Compound; Symmetry; Case; Functional; Remark; Result
InN (indium nitride); P63mc; shear displacement of 1/3[1-100] across the (0001) slip plane, glide-set plane, 2% in-plane biaxial tension; r2SCAN; not checked against measurements; "unstable stacking fault energy (relaxed only along the normal) 1344 mJ/m²; fraction of the slip at the energy's maximum (relaxed only along the normal) 0.5; greatest restoring stress (relaxed only along the normal) 20.45 GPa; fault energy after the whole slip (relaxed only along the normal) 112 mJ/m²"
reaction Ru(CH2CHCHCH2)(PhEt)* → Ru(cyclo[C(CHCH3)CHCHCHCHCH])(CH2CHCHCH2)* + H* on Ru(0001) precovered with 7.5 NH per nm²; -; 1.59 nm² cell, PhEt: ethylbenzene; rev-vdW-DF2; this method missed its lab check on clean surfaces' barriers; "activation barrier from the adsorbed reactant 0.65 eV; energy of the transition state relative to the gas-phase reactant -0.45 eV; energy of the transition state less that on the clean surface, both relative to the gas 2.48 eV"
pristine TiN(100); -; "reaction CHO2* → CHO* + O* at a full inhibitor layer of HCOOH (bound by HCOOH → CHO2* + ½ H2; 5.6 per nm²), lateral cell area: 1.78 nm²"; transition-state theory on r2SCAN+rVV10; "this method missed its lab check on layers' densities and losses; with estimated vibrations"; "log10 of the prefactor of the forward reaction in s⁻¹ (250 °C) 13.1; log10 of the rate constant of the forward reaction in s⁻¹ (250 °C) -9.6"
bare a-HfO2; -; "reaction [C2H6N]* + MoO2Cl2 → Cl* + [C2H6N]MoO2Cl at a full inhibitor layer of (dimethylamino)trimethylsilane (bound by SiMe3(NMe2) → SiC3H9* + C2H6N*; 0.8 per nm²), 1.19 nm² slab cell, gas phase at 10 Pa"; transition-state theory on rev-vdW-DF2//r2SCAN+rVV10; "not checked against measurements; from a constrained structure, not a true saddle; one patch of a glass that a learned potential made; with estimated vibrations"; "Arrhenius activation energy of the reaction from the adsorbed state (400 °C) 1.27 eV; log10 of the rate constant of the reaction from the adsorbed state in s⁻¹ (400 °C) 3.7; log10 of the reaction probability per collision (400 °C) -5.0"
Cu(111) (clean surface); -; "reaction Hf(NMe2)4 → C8H23HfN4* + H* (by C-H scission; Hf(NMe2)4 = tetrakis(dimethylamido)hafnium) at a full inhibitor layer of CF3COOH (bound by CF3COOH → C2O2F3* + ½ H2; 6.1 per nm²), 1.48 nm² slab cell, gas phase at 10 Pa"; transition-state theory on r2SCAN+rVV10; "not checked against measurements; a higher saddle may lie on the way; a surface atom is drawn up, over an unknown barrier; an unconfirmed saddle; the adsorbed precursor is ionized, so this holds only at about one per cell; the inhibitors move aside, over an unknown barrier; with estimated vibrations"; "Arrhenius activation energy of the reaction from the adsorbed state (250 °C) 3.24 eV; log10 of the prefactor of the reaction from the adsorbed state in s⁻¹ (250 °C) 9.9; log10 of the rate constant of the reaction from the adsorbed state in s⁻¹ (250 °C) -21.3"
a-InGaO (In:Ga = 1:1); -; "Ga atom (bonded to 6 O; 3.76 Å from the defect) at an O vacancy (charge 0; the missing O was bonded to 4 In; nearest metals In at 1.7 Å, In at 2.1 Å, In at 2.5 Å, In at 2.6 Å and Ga at 3.8 Å)"; LAK on r2SCAN geometries; "such values missed their lab check; a learned potential made the glass; includes a lasting rearrangement of the glass"; quadrupole coupling C_Q of ⁷¹Ga 15.0 MHz
Si–C bond-breaking reaction of SiF3-CH2SiH3 (a cluster modeling SiC or SiCO) with F⁻ in water; -; microsolvated by 3 extra waters, 1 mol/L etchant, associative route; B3LYP-D4/C-PCM; this method missed its lab check; Gibbs energy rise at 25 °C (between the two points that set ωB97M-V's barrier) 137.2 kJ/mol
AlN (aluminum nitride); -; N vacancy defect (Vac_N), charge -2, spin 1/2, about Cs symmetry, nucleus: Al with 3 N at 1.93 to 1.96 Å, 2.74 Å from the atom with the most spin; DD-PBE0 on HSE06 geometries; "rough, as it's sensitive to the k-mesh; the isotropic part lacks core polarization"; "isotropic ²⁷Al hyperfine coupling a 32.1 MHz; axial ²⁷Al hyperfine coupling b (A∥ = a + 2b) -4.70 MHz"